First-principles data

formula  case  functional  remark  reaction enthalpy at 298 K [eV]
reaction Ru(CO)5(g) + 5/2 O2(g) → Ru(s) + 5 CO2(g)  -  ωB97M-V with measured sublimation enthalpies  this method missed its lab check  -13.02
reaction Mo(CH2CHCHCH2)3(g) + 8 O2(g) → Mo(s) + CH2CHCHCH2(g) + 8 CO2(g) + 6 H2(g)  -  ωB97M(2) with measured sublimation enthalpies  the same calculation in ωB97M-V missed its lab check  -34.24
the reaction Rh(EtCp)(chd)(g) → Rh(s) + chd(g) + 7/6 C6H6(g) + H2(g)  chd: 1,3-cyclohexadiene  ωB97M-V with measured sublimation enthalpies  this method missed its lab check  -0.21
reaction Ir(C2H4)2Cp(g) + 1/4 CH3OH(g) → Ir(s) + CpH(g) + 2 C2H4(g) + 1/4 CO(g)  -  ωB97M-V with measured sublimation enthalpies  this method missed its lab check  0.32
reaction Ta((CH3)3CN)(N(CH3)2)3(g) + 3 SiH2Cl2(g) → TaSi2(s) + CH3C(CH2)CH3(g) + 2 CH3NCH2(g) + SiCl2(g) + 2 HCN(g) + 9/2 H2(g) + 4 HCl(g)  -  CCSD(T) with measured sublimation enthalpies and rev-vdW-DF2's formation energy of the solid  -  9.65
reaction Ru(EtCp)2(g) + SiH4(g) → RuSi(s) + 2 cyclo[C(CHCH3)CHCHCHCH](g) + 3 H2(g)  -  ωB97M(2) with measured sublimation enthalpies and rev-vdW-DF2's formation energy of the solid  the same calculation in ωB97M-V missed its lab check  1.87
MoO2Cl2(g) + 10 SiH3Cl(g) → MoSi2(s) + 6 SiCl2(g) + 2 SiO(g) + 15 H2(g)  -  ωB97M(2) with measured sublimation enthalpies and rev-vdW-DF2's formation energy of the solid  the same calculation in ωB97M-V missed its lab check  7.70
reaction Cu(hfac)2(g) + 4 [AlH(CH3)2]2(g) → CuAl2(s) + 2 Al(hfac)(CH3)2(g) + 4 Al(CH3)3(g) + 4 H2(g)  hfac: hexafluoroacetylacetonate  ωB97M(2) with measured sublimation enthalpies and rev-vdW-DF2's formation energy of the solid  the same calculation in ωB97M-V missed its lab check  -2.81
reaction Ti(N(CH3)2)2Cl2(g) + 3 Al(CH3)3(g) → Al3Ti(s) + 2 CH3NCH2(g) + 9/2 C2H6(g) + 2 HCl(g)  -  ωB97M-V with measured sublimation enthalpies and rev-vdW-DF2's formation energy of the solid  this method missed its lab check  1.55
WO2Cl2(g) + 12 SiHCl3(g) → WSi2(s) + 8 SiCl4(g) + 2 SiCl3OH(g) + 5 H2(g)  -  ωB97M-V with measured sublimation enthalpies and rev-vdW-DF2's formation energy of the solid  this method missed its lab check  -4.68
the reaction 3 Rh(CH2CHCH2)(CO)2(g) + 8 SiH2I2(g) → Rh3Si4(s) + 4 SiI4(g) + 3 CH3CHCH2(g) + 6 CO(g) + 13/2 H2(g)  -  ωB97M(2) with measured sublimation enthalpies and rev-vdW-DF2's formation energy of the solid  the same calculation in ωB97M-V missed its lab check  -5.01
reaction Ti(N(CH3)2)3Cp(g) + 2/3 Si3H8(g) → TiSi2(s) + 3 CH3NCH2(g) + 5/2 C2H4(g) + 5/3 H2(g)  -  ωB97M(2) with measured sublimation enthalpies and rev-vdW-DF2's formation energy of the solid  the same calculation in ωB97M-V missed its lab check  3.09
reaction Sc(Me-amd)Cp2(g) + 5/2 [AlCl3]2(g) + 7 H2(g) → Al3Sc(s) + Al(Me-amd)Cl2(g) + AlCp(g) + CpH(g) + 13 HCl(g)  Me-amd: N,N'-dimethylacetamidinate  ωB97M-V with measured sublimation enthalpies and rev-vdW-DF2's formation energy of the solid  this method missed its lab check  18.13